First-principles data

[r2SCAN meta-GGA] cubic MnNiPtSn (space group F-43m), P = 4 GPa: net spin moment = 1.08 μB per atom
[r2SCAN meta-GGA] cubic CoIr (space group Pm-3m), at the lattice parameters of IrAl: K0 = 232 GPa
[DFT (PBEsol)] monoclinic AsPSb2Y4 (space group P2/m): cell volume per atom = 25.6 A^3/atom
[SCAN0] trigonal Mg3S2Se4Zn3 (space group P3m1): calculated minimum vertical band gap = 3.915 eV
[HSE06 hybrid DFT] Ag2Al2SeS3 (space group C2): formation enthalpy = -0.86 eV per atom
[r2SCAN+rVV10] tetragonal AsB2P (space group I-42d), under uniaxial strain of -0.8% in the [001] direction: electron effective mass m* = 0.29 m_e
[DFT (PBEsol)] rhombohedral LuO6Sc3 (space group R-3): median of the energy distribution of optical transitions = 7.819 eV
[r2SCAN+D3(BJ)] trigonal Bi5S4SbTe5 (space group P3m1), biaxially strained by -1% in the (0001) plane: cell volume per atom = 30.1 A^3/atom
[LDA (VWN)] tetragonal CuP4Pd3Sr2 (space group P-4m2), biaxially strained by +3% in the (001) plane: calculated energy gap = 0.00 eV
[PET-OMat-S (machine-learned potential)] monoclinic Co8Ir2Ni (space group C2/m): cell volume per atom = 11.6 A^3/atom
[r2SCAN meta-GGA] trigonal Al2Cu3NbRh2 (space group P3m1): cell volume per atom = 14.4 A^3/atom
[HSE06 hybrid DFT] orthorhombic AuPd4 (space group Immm) (remark: doubtful: it relaxed to a cell whose proportions differ from the given one's by over 8%): formation enthalpy = -0.05 eV per atom
[PET-OMat-S+D3(BJ) (machine-learned potential)] tetragonal Cd2Hg3Te5 (space group I-4m2) (remark: without LO-TO splitting): highest Γ-point phonon frequency = 151 cm^-1
[PBEsol+SOC] SrMnAs (space group P4/nmm), at 4.5 GPa: net spin moment = 0.65 μB per atom
[rev-vdW-DF2] trigonal MoSe2Ta2Te4 (space group P3m1): formation enthalpy = -0.36 eV per atom
[EAM (force field)] tetragonal Cu3Ti4 (space group I4/mmm): second-order elastic constant C44 = 74.51 GPa, Poisson's ratio (Hill) = 0.354, polycrystalline longitudinal sound velocity = 5.089 km/s, vt (polycrystal) = 2.416 km/s, Debye temperature ΘD from the average sound velocity = 326.5 K